First-principles data

crystal; symmetry; method; result; expt.
Li2WO3(TeO3); P21/c; r²SCAN+rVV10; cohesive energy 5.17 eV/atom; -
antifluorite dimagnesium stannide; -; B3LYP; theoretical smallest direct band-gap energy Eg,dir 2.31 eV; smallest direct gap 1.2 eV